Simulation summary

According to HISS, Au on Si's site with added H near the interface of Si4O5N2 on Si(001) (3.4 Å into the Si from interface 1) (remark: one site in one model; not checked against measurements) has a defect passivation energy with chemical potentials set by H2 molecules (Fermi energy at Si midgap, negative if exothermic) of -0.32 eV.
According to DFT-HSE06, substitutional C on an O site with added H near the amorphous HfO2/amorphous InGaZn4O7 interface (6.2 Å into the amorphous InGaZn4O7 from interface 1) (remark: one site in one model; includes a wider rearrangement of the stack; an unsure charge correction; not checked against measurements) has a reaction energy for defect passivation using H2 molecules as source or sink of atoms, Fermi level at the middle of the amorphous InGaZn4O7 band gap (exothermic negative) of -1.61 eV.